First-principles data

Ni2Si (space group No. 62), one S atom captured by the Si monovacancy, S next to 9 Ni, including the vacancy's formation, S taken from H2S with release of H2, removed Si referred to the pure element / PBEsol on rescaled r2SCAN geometries (remark: not checked against measurements) / solution energy (without zero-point energy): 2.03 eV / solution energy (with zero-point energy from r2SCAN): 1.95 eV
TiAlN2 (space group No. 141), one Br atom captured by the Ti monovacancy, Br next to 6 N and 3 Ti and 1 Al, one Al atom moved from its own site to a site of Ti, including the vacancy's formation, Br taken from HBr with release of H2, removed Ti referred to the pure element / r2SCAN+rVV10 on rescaled r2SCAN geometries (remark: not checked against measurements) / solution energy (without zero-point energy): 10.44 eV / solution energy (with zero-point energy from r2SCAN): 10.46 eV
Hf2Si2O5N2 glass, one triplet O2 molecule, at one cell's lowest site, centred 2.42 Å from the nearest atom of the undisturbed glass, closest contact O to Hf 2.28 Å / r2SCAN+rVV10 (remark: not checked against measurements; a learned potential made the glass; the search can miss sites where the gas takes an electron or reacts; the gas is partly an ion, which semilocal DFT favours; some of the gas's spin passes to the glass) / solution energy (from the free gas, negative if bound): -0.53 eV / zero-point correction to the solution energy: 0.05 eV
Ni2Al3 (space group P-3m1), Br trapped at a vacancy of Ni, Br next to 7 Al, including the vacancy's formation, Br taken from HBr with release of H2, removed Ni referred to the pure element / r²SCAN (remark: not checked against measurements) / solution energy (without zero-point energy): 4.55 eV / solution energy (with zero-point energy): 4.55 eV
RuTi (space group No. 221), Zr atom occupying a Ru lattice site, rich limits set by the pure elements or spontaneous vacancies, ignoring other compounds / optB86b-vdW on r2SCAN geometries (remark: not checked against measurements; may not be converged with the cell's size) / solution energy (Ru-rich, Zr from bulk Zr): 2.55 eV / solution energy (Ti-rich, Zr from bulk Zr): 1.02 eV
an extra Hf atom in amorphous Ni55W45, relaxed from the largest voids, mean over sites / r²SCAN (remark: not checked against measurements; a learned potential made the glass) / solution energy (against bulk Hf): -0.38 eV / solution energy at the easiest hop's saddle (against bulk Hf): 2.44 eV
extra Ge atom in porous OSG (SiCOH) with CH3:Si = 2:3, charge 0, mean over cells' lowest sites / r2SCAN+rVV10 on r2SCAN geometries (remark: not checked against measurements; the glass is a bond-switching model) / solution energy (against bulk Ge): 1.77 eV / solution energy (against a free Ge atom): -2.29 eV
interstitial La solute atom in hydrogenated amorphous silicon carbonitride SiCN:H (21% H), charge +3, Fermi level at mid-gap, mean over cells' lowest sites / HSE06 on r2SCAN geometries (remark: not checked against measurements; the glass is a bond-switching model; the guest binds to a flaw of the glass in some cells; the glass settled further in some cells) / solution energy (against a free La atom): -4.71 eV
PtAl2 (space group No. 225), Ca atom occupying an Al lattice site, rich limits set by the pure elements or spontaneous vacancies, ignoring other compounds / r²SCAN (remark: not checked against measurements) / solution energy (Pt-rich, Ca from bulk Ca): -0.28 eV / solution energy (Al-rich, Ca from bulk Ca): 1.17 eV
yttrium interstitial in amorphous Cu50Zr50, relaxed from the largest voids, mean over sites / r²SCAN (remark: not checked against measurements; a learned potential made the glass) / solution energy (against bulk Y): 0.97 eV
TiSi2 (space group No. 63), Cr atom occupying a Si lattice site, the lowest of the inequivalent sites / optB86b-vdW on r2SCAN geometries (remark: not checked against measurements) / solution energy (against bulk Cr and bulk Si): 1.28 eV
TaN (space group No. 189), I interstitial, most stable site, I taken from I2 gas / r2SCAN+rVV10 on rescaled r2SCAN geometries (remark: not checked against measurements; the small cell strains the interstitial, raising its energy) / solution energy (without zero-point energy): 12.65 eV / solution energy (with zero-point energy from r2SCAN): 12.69 eV
TaB2 (space group No. 191), Au interstitial / PBEsol on r2SCAN geometries (remark: not checked against measurements; it pushes an atom of B off its site) / solution energy (against bulk Au): 8.94 eV
RhSi (space group No. 62), Na atom occupying a Si lattice site, rich limits set by the pure elements or spontaneous vacancies, ignoring other compounds / PBEsol on r2SCAN geometries (remark: not checked against measurements) / solution energy (Rh-rich, Na from bulk Na): 1.83 eV / solution energy (Si-rich, Na from bulk Na): 3.60 eV
ScAl (space group No. 221), Mo atom occupying a Sc lattice site / r²SCAN (remark: not checked against measurements) / solution energy (against bulk Mo and bulk Sc): 1.74 eV
RuSi (space group No. 221), Pd interstitial / PBEsol on r2SCAN geometries (remark: not checked against measurements; it pushes an atom of Si off its site) / solution energy (against bulk Pd): 7.46 eV
WN (space group No. 221), In atom occupying a W lattice site, rich limits set by the pure elements or spontaneous vacancies, ignoring other compounds / RPBE on r2SCAN geometries (remark: not checked against measurements) / solution energy (W-rich, In from bulk In): 3.96 eV / solution energy (N-rich, In from bulk In): 3.49 eV
germanium interstitial in amorphous Ta2O5, charge 0, mean over cells' lowest sites / r²SCAN (remark: not checked against measurements; a learned potential made the glass; the glass settled further in some cells) / solution energy (against bulk Ge): 2.03 eV / solution energy (against a free Ge atom): -1.84 eV
interstitial metal atom, Be, in organosilicate low-k dielectric (SiCOH) with [CH3]/[Si] = 2/3, charge +1, Fermi level at mid-gap, mean over cells' lowest sites / r²SCAN (remark: not checked against measurements; the glass is a bond-switching model) / solution energy (against bulk Be): 2.02 eV / solution energy (against a free Be atom): -1.78 eV
an extra Ag atom in organosilicate glass (SiCOH) with one methyl group to three Si, charge 0, mean over cells' lowest sites / r2SCAN+rVV10 on r2SCAN geometries (remark: not checked against measurements; the glass is a bond-switching model) / solution energy (against bulk Ag): 2.65 eV / solution energy (against a free Ag atom): -0.52 eV
an extra Co atom in phosphosilicate glass with one P to eight Si, charge +2, Fermi level at mid-gap, mean over cells' lowest sites / PBEsol on r2SCAN geometries (remark: not checked against measurements; the glass is a bond-switching model) / solution energy (against bulk Co): 4.06 eV / solution energy (against a free Co atom): -1.76 eV
MoP (space group P-6m2), interstitial Rh / r²SCAN (remark: not checked against measurements) / solution energy (against bulk Rh): 4.59 eV
ZrB2 (space group No. 191), vanadium atom occupying a Zr lattice site / r²SCAN (remark: not checked against measurements; may not be converged with the cell's size) / solution energy (against bulk V and bulk Zr): 1.87 eV
TiB2 (space group No. 191), one C atom captured by the B monovacancy, C next to 3 B, including the vacancy's formation, C taken from diamond, removed B referred to the pure element / RPBE on rescaled r2SCAN geometries (remark: not checked against measurements) / solution energy (without zero-point energy): 1.43 eV
Ta4N5 (space group No. 87), Ti atom occupying a Ta lattice site / r²SCAN (remark: not checked against measurements) / solution energy (against bulk Ti and bulk Ta): -1.54 eV
Zr2Al2O7 glass, one Ne atom, at one cell's lowest site, centred 2.55 Å from the nearest atom of the undisturbed glass, closest contact Ne to O 2.59 Å / r2SCAN on r2SCAN+rVV10 geometries (remark: not checked against measurements; a learned potential made the glass) / solution energy (from the free gas, negative if bound): 0.27 eV
Ta5N6 (space group No. 193), Ir atom occupying a Ta lattice site, the lowest of the inequivalent sites / optB86b-vdW on r2SCAN geometries (remark: not checked against measurements) / solution energy (against bulk Ir and bulk Ta): 4.54 eV
Zr (space group No. 194), substitutional Sn dopant / optB86b-vdW on r2SCAN geometries (remark: not checked against measurements) / solution energy (against bulk Sn): -1.28 eV
TiSi2O6 glass, one Ar atom, at one cell's lowest site, centred 3.08 Å from the nearest atom of the undisturbed glass, closest contact Ar to O 3.13 Å / PBE0-D3(BJ) on r2SCAN+rVV10 geometries (remark: not checked against measurements; a learned potential made the glass) / solution energy (from the free gas, negative if bound): -0.24 eV
Pd (space group No. 225), I interstitial, most stable site, I taken from HI with release of H2 / PBEsol on rescaled r2SCAN geometries (remark: not checked against measurements; run without spin, though r2SCAN would give the crystal moments; the small cell strains the interstitial, raising its energy) / solution energy (without zero-point energy): 4.56 eV / solution energy (with zero-point energy from r2SCAN): 4.59 eV
AuAl2 (space group Fm-3m), La on Al's site, rich limits set by the pure elements or spontaneous vacancies, ignoring other compounds / optB86b-vdW on r2SCAN geometries (remark: not checked against measurements) / solution energy (Au-rich, La from bulk La): 1.04 eV / solution energy (Al-rich, La from bulk La): 1.70 eV
TiAl3 (space group No. 139), Sb atom occupying an Al lattice site, the lowest of the inequivalent sites / PBEsol on r2SCAN geometries (remark: not checked against measurements) / solution energy (against bulk Sb and bulk Al): 0.11 eV